First-principles data

According to LDA, monoclinic (P21/c) HfO2 with N on 3.12% of the anion sites and compensating vacancies on 1.56% of the O sites (clamped to the polar phase's (001) plane at 0% biaxial strain, in its own lowest orientation, Hf32O61N2 cell) (remark: not checked against measurements) has an energy difference from the polar Pca2_1 film, E − E_film(Pca2_1) of -50.0 meV per formula unit.
According to RPBE on r²SCAN geometries, Cr solute in RuSi (ruthenium monosilicide) (space group Pm-3m, cubic) (rich limits from the elemental reference phases or the onset of spontaneous vacancy formation, neglecting secondary compound phases) (remark: not checked against measurements; this route is in doubt) has a Q_int (equilibrium, Ru-rich, from the most stable site) of 6.25 eV and a Q_int (equilibrium, Si-rich, from the most stable site) of 6.72 eV.
At the rev-vdW-DF2 level, the dissociation of adsorbed CH3CHCCHCCHCH into adsorbed CH3CCCHCCHCH and H on the Co/Si-terminated CoSi2(110) surface shows a C-H bond length in the transition state (breaking bond) of 1.66 angstrom, an abs(ν_imag) at the TS, rigid slab of 741 cm^-1, a Bader charge on the adsorbate in the transition state (net) of -2.79 e and a ΔZPE‡ (forward) of -0.12 eV.
At the HSE06 on r²SCAN geometries level, bulk BAs (F-43m) in which 1.56% of the arsenic sites are occupied by silicon (impurity density 5.7×10²⁰ cm⁻³) (periodic neutral impurities, r2SCAN lattice of the undoped host, spin-orbit coupling neglected) (remark: not checked against measurements) shows an energy difference between the valence band edge and the Fermi level (Ev − EF) of 0.247 eV and an EC − EF of 2.008 eV.
At the PBEsol on rescaled r²SCAN geometries level, a Cl interstitial defect (Cl_i) in Ti2CN (space group I41/amd, tetragonal) (lowest-energy site, Cl referenced to HCl with H2 as by-product) (remark: not checked against measurements; the lowest interstitial has a host atom off its site, which may take a high barrier to reach; in the undisturbed crystal it would dissolve less, bind to vacancies much more strongly and perhaps move faster; the small cell strains the interstitial, raising its energy) shows a solution energy E_sol excluding zero-point energy of 6.93 eV and a solution energy with zero-point vibrational energy (ZPVE) evaluated at the r2SCAN level of 6.95 eV.
According to PBEsol on HSE06 geometries, the Mn-B pair (MnGa–BGa) in hexagonal gallium mononitride (charge +2, spin 1, about Cs symmetry, nucleus: Ga with 4 N at 1.93 to 2.01 Å, 3.18 Å from the atom with the most spin, mean of 2 alike) (remark: the isotropic part lacks core polarization) has an isotropic hyperfine parameter a(⁶⁹Ga) of 30.8 MHz and a b(⁶⁹Ga) (axial hf term, A∥ = a + 2b) of 2.75 MHz.
According to transition-state theory with Eckart tunneling on r²SCAN-D4//ωB97X-D3(BJ), the gas-phase abstraction GeH4 + O → GeH3 + OH has a log10 of the high-pressure-limit rate constant (cm³ molecule⁻¹ s⁻¹) at 100 °C of -9.2, a log10 of the high-pressure-limit rate constant (cm³ molecule⁻¹ s⁻¹) at 200 °C of -9.2, a log10 of the high-pressure-limit rate constant (cm³ molecule⁻¹ s⁻¹) at 300 °C of -9.2 and a log10 of the high-pressure-limit rate constant (cm³ molecule⁻¹ s⁻¹) at 400 °C of -9.3.
At the r²SCAN on r²SCAN+rVV10 geometries level, an Al atom (bonded to 3 Cl, and to 2 F of the surface) of intact adsorbed AlCl3 on AlN(0001) with a 3:4 ratio of adsorbed F to top-layer Al (θ = 1.00 nm⁻²) (remark: the slab has an unscreened polarization field; partly dissociated, with a bond stretched by over 18%; at best metastable, as a reacted form is lower; a bond of the surface opens) shows a ground-state Bader charge of Al of 2.46 e, a q_Bader(Al) with the core hole (hole charge included) of 2.72 e and a Bader electrons gained by the adsorbate upon core-hole creation (overestimates the charge transfer) of 0.22.
According to rev-vdW-DF2 with HSE06 band edges, a substitutional Ir impurity at the Cd site (IrCd) in wurtzite cadmium monosulfide (space group P63mc, hexagonal) (atoms exchanged with reservoirs of the pure elements) (remark: not checked against measurements) has a formation energy (EF = Eg/2) of 3.44 eV and a most stable charge state with the Fermi level at midgap of 1 e.
According to HSE06, a substitutional Sr impurity at the Zr site (SrZr) in monoclinic zirconium(IV) oxide (space group P21/c, monoclinic) (charge -1, spin 1/2, about C1 symmetry, nucleus: Zr with 7 O at 2.05 to 2.26 Å, 6.83 Å from the atom with the most spin) (remark: this charge is never the stable one; the isotropic part is numerically unsure by about 3 MHz; the isotropic part lacks core polarization) has an A(⁹¹Zr) principal value (smallest in magnitude) of -1.32 MHz, an intermediate-magnitude principal value of the ⁹¹Zr hyperfine tensor of -1.39 MHz and a zirconium-91 principal hyperfine coupling (largest in magnitude) of -2.09 MHz.
At the PBEsol on HSE06 geometries level, F on O's site next to W on Hf's site in HfZrO4 (space group Pc) (polar orthorhombic phase, Hf and Zr in alternate (001) planes, charge -1, spin 1, on the O site with 2 Hf and 1 Zr at a mean 2.11 Å, about C1 symmetry, nucleus: Zr with 7 O at 2.04 to 2.28 Å, 3.39 Å from the atom with the most spin) (remark: hardly checked against measurements for such a metal; the isotropic part lacks core polarization) shows an axial hyperfine parameter b of ⁹¹Zr (defined by A∥ = a + 2b) of 0.59 MHz.
According to LDA, the layered Ruddlesden-Popper perovskite Sr5Zr4O13 (strain-fixed, single-domain Cmc2_1 at 0 K, stress-free, a ≤ b in the ideal Ruddlesden-Popper setting) (remark: not checked against measurements) has a static εr (E ∥ a) of 30.3, a static εr along b of 30.3 and a c-axis static κ of 23.0.
At the HSE06 at r²SCAN's lattice level, the Sc-N pair (ScHf–NO) in polar orthorhombic hafnium(IV) oxide (space group Pca21, orthorhombic) (charge state +3, 3-fold coordinated O site, C1 symmetry) shows an average distance between the defect N atom and 2 neighboring O atoms of 1.341 angstrom.
According to LAK on r²SCAN geometries, a Ga atom (bonded to 5 O; 3.38 Å from the defect) at an O vacancy holding one H (charge -1; as H on metal; the missing O was bonded to 3 Ga; nearest metals Ga at 1.4 Å, Ga at 1.5 Å, Ga at 2.6 Å, Ga at 2.8 Å and Ga at 3.4 Å) in glassy Ga2O3 (remark: such values missed their lab check; a learned potential made the glass; the structure isn't a minimum in HSE06; metals trap two of the electrons) has a gallium-71 quadrupolar coupling C_Q of -10.9 MHz.
At the r²SCAN ΔSCF level, a Zn atom (neighbours O at 1.93, 2.00 and 2.01 Å; H at 1.64 Å; nearest metal Zn at 2.93 Å; 1.64 Å from the defect) at an O vacancy holding one H (charge +1; as H on metal; the missing O was bonded to 4 Zn; nearest metals Zn at 1.8 Å, Zn at 2.1 Å, Zn at 2.7 Å, Zn at 2.8 Å and Ga at 3.5 Å) in amorphous mixed oxide of indium, gallium and zinc in the atomic proportions 1:3:6 (remark: not checked against measurements; a learned potential made the glass; without the cell's charged background, about 0.2 eV higher per unit of positive charge) shows a ΔBE(Zn 2p) relative to the Zn mean in the defect-free film of 0.28 eV.
At the rev-vdW-DF2 level, the band of the O-H stretch of OH bonded to Al (the lower in wavenumber of 2 such; one mode per cell) at the reacting site before the step O-H* + HfCl4 → O-HfCl3* + HCl on Al2O3 (amorphous, surface OH: 7.2 nm⁻²) (simulation cell of 1.1 nm²) (remark: not checked against measurements; one small patch, and a learned potential made the glass; other bonds also changed, which the equation doesn't show) shows an IIR per cell (E ⊥ surface) of 27 km/mol.
According to PBEsol, randomly distributed substitutional Ge on Ru sites in Ru (elemental ruthenium) (space group P63/mmc, hexagonal) (c = 12.0/100 per lattice site) has a typical spacing from one germanium atom to the closest other germanium atom of 2.83 angstrom, a typical interatomic distance from germanium to the closest ruthenium atom of 2.59 angstrom and a typical spacing from one ruthenium atom to the closest other ruthenium atom of 2.60 angstrom.
At the LAK on r²SCAN geometries level, a Zn atom (bonded to 4 O; 2.31 Å from the defect) at interstitial H (charge -1; as a hydroxyl; nearest metals Zn at 2.3 Å, Ga at 2.4 Å, Zn at 2.9 Å, Ga at 2.9 Å and Ga at 3.1 Å) in amorphous oxide of Ga and Zn in the atomic ratio 2:1 (remark: such values missed their lab check; a learned potential made the glass; metals trap two of the electrons; includes a lasting rearrangement of the glass) shows a QCC C_Q for Zn-67 of -8.6 MHz.
At the PBEsol ΔSCF on r²SCAN+rVV10 geometries level, a C atom (in C2H6Al; bonded to 3 H and Al; one of 2 alike) of the adsorbed product of the step S-H* + AlMe3 → S-AlMe2* + CH4 on Ge(100)(2×1) with 0.5 ML SH and 0.5 ML H paired on each dimer, with SH confined to one side of the row (θ = 0.78 nm⁻²) (remark: its lab check passed, but had no case like this; the product may have lower forms) shows a C 1s BE (vs. E_vac of the adsorbate-free surface, one-point calibration to experiment) of 288.19 eV.
At the rev-vdW-DF2 with HSE06 band edges level, a substitutional Ti impurity at the Zn site (TiZn) in ordered Mg0.5Zn0.5Se (space group P-4m2, tetragonal) (ordered alloy, chemical potentials referenced to the elemental phases) (remark: not checked against measurements) shows a formation energy (EF = Eg/2) of 0.00 eV and a most stable charge state with the Fermi level at midgap of 1 e.
According to ωB97M-V//ωB97X-D3(BJ), the gas-phase dissociation AlMe2(iPr-amd)⁺ → AlMe2 + iPr-amd⁺ (rearranged) (iPr-amd: N,N'-diisopropylacetamidinato) (remark: not checked against measurements) has a D(0 K) of 3.33 eV.
According to optB88-vdW on rev-vdW-DF2 geometries, an ordered monolayer of the carboxylic acid C13H23F3O2 (R-COOH → RCOO* + ½ H2, R = 12,12,12-trifluorododecyl) on bare W(110) surface (Γ = 3.54 molecules nm⁻², 1/cell) (remark: not checked against measurements; noisy by about 0.05 eV) has a work function of the surface without the monolayer of 5.06 eV.
At the PBEsol (partly with r²SCAN force constants) + T-matrix and Boltzmann transport level, Pd on Si's site in 4H-SiC (space group P63mc) (4H polytype, hexagonal (h) Si site, charge +2, no free-carrier scattering, averaged over directions) (remark: the same calculation in r2SCAN missed its lab check on dopants that give free carriers; the defect's scattering is probably a little low; from a small supercell, whose images affect the defect strongly) shows a number density of defects degrading the 300 K lattice thermal conductivity by 10% of 1e+18 cm⁻³ and a number density of defects degrading the 300 K lattice thermal conductivity by 50% of 4e+19 cm⁻³.
At the r²SCAN+rVV10//rev-vdW-DF2 level, N2O* on Rh(111) at an acac precoverage of 1.9 nm⁻² (1.57 nm² cell, acac: acetylacetonate) (remark: the same calculation in rev-vdW-DF2 missed its lab check on clean surfaces; the slab's lower magnetic state isn't used) shows a surface binding energy of the adsorbate, Eb (negative if bound) of -0.82 eV.
According to r²SCAN-D4/SMD//B3LYP-D4, the Si-Si bond oxidation of SiH(OSiH3)2-SiH3 (cluster model of silicon's native oxide) by H2O2 with HCl in aqueous solution (3 extra explicit H2O, preassociated etchant at 1 mol/L, concerted oxidation) (remark: this method missed its lab check) has a ΔG‡(25 °C, largest rise from reactants or any earlier minimum) of 78.3 kJ mol⁻¹ and a log10 of the per-bond transition state theory rate in s⁻¹ at 25 °C with 1 M preformed etchant complex of -0.9.
At the LC-ωPBE-D3(BJ)/SMD//B3LYP-D4 level, the oxidation of the germanium model compound GeH2(GeH3)–GeH3 at its Ge–Ge bond by the HO2⁻ anion in water (concerted (one-step) oxidation with 1 M etchant and no further explicit water molecules) (remark: this method missed its lab check; the change with temperature is unreliable; with so few waters the barrier may be far off; ωB97M-V's barriers for Ge and SiGe are far above those from measured etch rates) shows a log₁₀(k_TST/s⁻¹) per bond (80 °C, [etchant] = 1 M) of -5.1.
According to DD-PBE0, O_i defect in amorphous In-Ga-Zn oxide, cation ratio In:Ga:Zn = 3:1:2 (site hosting a peroxide anion at net defect charge 0, cation–O distances 1.99 Å (Zn), 2.29 and 2.36 Å (both In) for one atom, 2.15 and 2.48 Å (both In) for the other) (remark: a learned potential made the glass; not checked against measurements, and a related check on crystals missed; a single hole may be bound too weakly; one site in one model) has a charge-state transition level (-/0) under the CBM of 0.92 eV, a charge-state transition level (2-/-) under the CBM of 1.49 eV, a charge-state transition level (-/0) referenced to the VBM of 2.09 eV and a charge-state transition level (2-/-) referenced to the VBM of 1.52 eV.
According to CCSD(T) with measured sublimation enthalpies, the reaction Cu(hfac)(vtms)(g) + 11/2 H2O2(g) → Cu(s) + vtms(g) + 5 CO2(g) + 3 H2O(g) + 6 HF(g) (hfac: hexafluoroacetylacetonate, vtms: vinyltrimethylsilane, SiC5H12) has a ΔrH(298 K) of -20.18 eV.
According to rev-vdW-DF2, the band of the symmetric C-H stretch of CH3 bonded to Si (one mode per cell) at the reacting site after the step SiH3CH3(g) → SiH2CH3* + H* (at neighbouring atoms of two dimers in one row (bare Si and bare Ge)) on clean Si(001)-2×1 (2.4 nm² cell) (remark: not checked against measurements; the product may have lower forms) has an IIR per cell (E ⊥ surface) of 0.1 km/mol.
At the r2SCAN level, a free-standing 0.76 nm thick (111) film of CoSi (space group P213) (12 atomic layers, unlike faces with the top one Co-terminated and cut 0.71 Å above the next Si layer, with 3 Cl atoms/nm² adsorbed in an ordered layer on the top face) (remark: magnetic here, unlike the bulk, perhaps spuriously) shows a separation of atomic planes 1 and 2 from the top after relaxation of 0.528 angstrom, a separation of atomic planes 2 and 3 from the top after relaxation of 0.812 angstrom and a separation of atomic planes 3 and 4 from the top after relaxation of 0.852 angstrom.
According to transition-state theory with Eckart tunneling on PW6B95-D3(BJ)//ωB97X-D3(BJ), the gas-phase protolysis Ti(N(CH3)2)3Cp + CH3OH → Ti(N(CH3)2)2(CH3O)Cp + HN(CH3)2 (remark: the same calculation in ωB97M-V missed its lab check on rates) has a log10 of the high-pressure-limit rate constant (cm³ molecule⁻¹ s⁻¹) at 100 °C of -18.9, a log10 of the high-pressure-limit rate constant (cm³ molecule⁻¹ s⁻¹) at 200 °C of -18.3, a log10 of the high-pressure-limit rate constant (cm³ molecule⁻¹ s⁻¹) at 300 °C of -17.8 and a log10 of the high-pressure-limit rate constant (cm³ molecule⁻¹ s⁻¹) at 400 °C of -17.5.
At the r2SCAN level, an O atom (bonded to 3 Ga; 3.47 Å from the defect) at an O vacancy (charge +2; the missing O was bonded to 1 Ga and 2 Zn; nearest metals Zn at 1.7 Å, Ga at 2.6 Å, Zn at 3.1 Å, Zn at 3.2 Å and Ga at 3.3 Å) in amorphous oxide of Ga and Zn in the atomic ratio 1:2 (remark: not checked against measurements; a learned potential made the glass; without the cell's charged background, about 0.2 eV higher per unit of positive charge; with the core hole its sign may differ) shows an initial-state ΔBE(O 1s) vs. the O mean in the defect-free film of 0.69 eV and an initial-state O 1s core-level shift (CLS) from the same atom's binding energy in the pristine structure of 0.54 eV.